We ran ωB97M-V//ωB97X-D3(BJ) on the CClI₂ + I⁻ channel of DEA to gaseous CClI₃ (remark: not checked against measurements) and found that its thermochemical threshold energy at 0 K is -1.38 eV. When the gas-phase dissociative ionization e⁻ + pyridine → C5H4N⁺ (SMILES [c]1ccncc1) + H + 2 e⁻ is calculated with ωB97M-V//ωB97X-D3(BJ), the thermochemical threshold energy at 0 K is 13.20 eV. We ran CCSD(T)//ωB97X-D3(BJ) on the gas-phase dissociative ionization e⁻ + ScCl2(SMe) → ScCl(SMe) + Cl⁺ + 2 e⁻ (remark: not checked against measurements) and found that its thermochemical threshold energy at 0 K is 18.48 eV. When the reaction Mo(C₆H₆)(CO)(g) + e⁻ → Mo(CO)⁺(g) + C₆H₆(g) + 2e⁻ is calculated with B2GP-PLYP-D3(BJ)//ωB97X-D3(BJ) (remark: not checked against measurements), the thermochemical threshold energy at 0 K is 9.48 eV.